Simulation summary

crystal, space group, case, method, remark, result
Mn4Co8ZnIn3, Pm-3m, -0.5% biaxial strain in the (110) plane, PBEsol+DMFT, -, maximum dynamically screened moment of a d shell in the paramagnetic state 3.530 μ_B; largest instantaneous d-shell moment m_inst 3.684 μ_B
MnB4 (manganese tetraboride), Immm, "biaxial ε_∥ = +0.5%, (001) plane", PBEsol+DMFT, -, maximum dynamically screened moment of a d shell in the paramagnetic state 0.442 μ_B; largest instantaneous d-shell moment m_inst 1.800 μ_B; effective mass enhancement 1.958
Mn2IrO4, Cmmm, -, PBEsol+DMFT, -, maximum dynamically screened moment of a d shell in the paramagnetic state 4.721 μ_B; largest instantaneous d-shell moment m_inst 4.753 μ_B
Ca2MoO4, I4/mmm, in the Sr2MoO4 lattice, PBEsol+DMFT, -, maximum dynamically screened moment of a d shell in the paramagnetic state 0.794 μ_B; largest instantaneous d-shell moment m_inst 1.833 μ_B; effective mass enhancement 1.944
Fe5Co2Ni5, C2/m, -, PBEsol+DMFT, -, maximum dynamically screened moment of a d shell in the paramagnetic state 2.235 μ_B; largest instantaneous d-shell moment m_inst 2.585 μ_B
Na2AlNiO4, P2/m, -, PBEsol+DMFT, not the ground state, maximum dynamically screened moment of a d shell in the paramagnetic state 0.964 μ_B; largest instantaneous d-shell moment m_inst 1.376 μ_B; effective mass enhancement 3.563
FeRu4In5, P4/mmm, at 7.5 GPa, PBEsol+DMFT, -, maximum dynamically screened moment of a d shell in the paramagnetic state 1.897 μ_B; largest instantaneous d-shell moment m_inst 2.338 μ_B; effective mass enhancement 2.540
TaNi3, Pmmn, -, PBEsol+DMFT, -, maximum dynamically screened moment of a d shell in the paramagnetic state 0.059 μ_B; largest instantaneous d-shell moment m_inst 1.035 μ_B; effective mass enhancement 1.261
ScMnSe3, Pnma, -, PBEsol+DMFT, -, maximum dynamically screened moment of a d shell in the paramagnetic state 4.154 μ_B; largest instantaneous d-shell moment m_inst 4.264 μ_B
MnCu3Zn4, P4/mmm, -, PBEsol+DMFT, -, maximum dynamically screened moment of a d shell in the paramagnetic state 2.617 μ_B; largest instantaneous d-shell moment m_inst 2.977 μ_B
Mn3PtPdNi7, Pmmm, -, PBEsol+DMFT, -, maximum dynamically screened moment of a d shell in the paramagnetic state 3.578 μ_B; largest instantaneous d-shell moment m_inst 3.735 μ_B
CaCrO2, P4/mmm, -, PBEsol+DMFT, not the ground state, maximum dynamically screened moment of a d shell in the paramagnetic state 3.762 μ_B; largest instantaneous d-shell moment m_inst 3.843 μ_B
Ti3Pt3Ge2Si, Imm2, -, PBEsol+DMFT, -, maximum dynamically screened moment of a d shell in the paramagnetic state 0.067 μ_B; largest instantaneous d-shell moment m_inst 1.576 μ_B
PtFePdNi, P2/m, -, PBEsol+DMFT, -, maximum dynamically screened moment of a d shell in the paramagnetic state 2.825 μ_B; largest instantaneous d-shell moment m_inst 2.961 μ_B
Ru4IrCo, P3m1, -1.6% uniaxial strain along [11-20], PBEsol+DMFT, -, maximum dynamically screened moment of a d shell in the paramagnetic state 0.534 μ_B; largest instantaneous d-shell moment m_inst 1.587 μ_B; effective mass enhancement 1.458
Mn2C, P63/mmc, in the Mn2N lattice, PBEsol+DMFT, -, maximum dynamically screened moment of a d shell in the paramagnetic state 0.129 μ_B; largest instantaneous d-shell moment m_inst 1.927 μ_B; effective mass enhancement 1.337
MoRu6, C2/m, -, PBEsol+DMFT, -, maximum dynamically screened moment of a d shell in the paramagnetic state 0.151 μ_B; largest instantaneous d-shell moment m_inst 1.772 μ_B; effective mass enhancement 1.212
ScNiGa, P-62m, -, PBEsol+DMFT, -, maximum dynamically screened moment of a d shell in the paramagnetic state 0.048 μ_B; largest instantaneous d-shell moment m_inst 1.000 μ_B; effective mass enhancement 1.073
HfMn2Ni9, I4/mmm, "ordered, space group I4/mmm, 56% unlike pairs", PBEsol+DMFT, -, maximum dynamically screened moment of a d shell in the paramagnetic state 3.513 μ_B; largest instantaneous d-shell moment m_inst 3.679 μ_B
Co2Rh2NiAg, Amm2, -, PBEsol+DMFT, -, maximum dynamically screened moment of a d shell in the paramagnetic state 1.389 μ_B; largest instantaneous d-shell moment m_inst 1.820 μ_B; effective mass enhancement 2.744
Fe2NiB2, P4/mbm, -, PBEsol+DMFT, -, maximum dynamically screened moment of a d shell in the paramagnetic state 0.798 μ_B; largest instantaneous d-shell moment m_inst 1.886 μ_B; effective mass enhancement 2.051
TaVSi3C5, P3m1, -, PBEsol+DMFT, -, maximum dynamically screened moment of a d shell in the paramagnetic state 0.184 μ_B; largest instantaneous d-shell moment m_inst 1.664 μ_B; effective mass enhancement 1.115
FeCo9Zn2, P4/mmm, -, PBEsol+DMFT, -, maximum dynamically screened moment of a d shell in the paramagnetic state 1.544 μ_B; largest instantaneous d-shell moment m_inst 2.263 μ_B; effective mass enhancement 2.651
Fe4Ir8In3Ga, Pm-3m, in the Fe4Co8In3Ga lattice, PBEsol+DMFT, -, maximum dynamically screened moment of a d shell in the paramagnetic state 2.738 μ_B; largest instantaneous d-shell moment m_inst 2.900 μ_B
TiTa4Fe5, P4/mmm, "biaxial ε_∥ = -2.4%, (001) plane", PBEsol+DMFT, -, maximum dynamically screened moment of a d shell in the paramagnetic state 0.737 μ_B; largest instantaneous d-shell moment m_inst 1.801 μ_B; effective mass enhancement 1.828
Ba3MnSb2O6, P-3m1, -, PBEsol+DMFT, -, maximum dynamically screened moment of a d shell in the paramagnetic state 4.763 μ_B; largest instantaneous d-shell moment m_inst 4.789 μ_B
LaFeIrSi2, F222, I-4m2 site ordering, PBEsol+DMFT, -, maximum dynamically screened moment of a d shell in the paramagnetic state 0.270 μ_B; largest instantaneous d-shell moment m_inst 1.727 μ_B; effective mass enhancement 1.231
MnFe3Si4, R3, -, PBEsol+DMFT, -, maximum dynamically screened moment of a d shell in the paramagnetic state 0.547 μ_B; largest instantaneous d-shell moment m_inst 1.878 μ_B; effective mass enhancement 1.492
CoPtAl6, R3m, -, PBEsol+DMFT, -, maximum dynamically screened moment of a d shell in the paramagnetic state 0.595 μ_B; largest instantaneous d-shell moment m_inst 1.541 μ_B; effective mass enhancement 1.421
NaRuFeP2, I-4m2, -, PBEsol+DMFT, -, maximum dynamically screened moment of a d shell in the paramagnetic state 0.391 μ_B; largest instantaneous d-shell moment m_inst 1.742 μ_B; effective mass enhancement 1.371
NbFeBC, P4/nmm, -, PBEsol+DMFT, -, maximum dynamically screened moment of a d shell in the paramagnetic state 0.884 μ_B; largest instantaneous d-shell moment m_inst 1.900 μ_B; effective mass enhancement 2.049
Mn2Co5Pt, P4mm, -, PBEsol+DMFT, -, maximum dynamically screened moment of a d shell in the paramagnetic state 3.503 μ_B; largest instantaneous d-shell moment m_inst 3.678 μ_B